{"formula": "[Zr(NCS)(OH)₃(H₂O)₂](aq)", "case": "distorted octahedral, singlet, ligand bound by 1 N; ligand, in any protonation state: thiocyanate", "xc": "ωB97M-V/SMD//B3LYP-D4 with no outer waters", "Wiberg bond index (WBI) for Zr–N(ligand)": 0.47, "smallest WBI between Zr and coordinated OH⁻": 0.84, "maximum zirconium–hydroxide bond order (Wiberg)": 0.90, "Zr–O(water) Wiberg bond order": 0.28}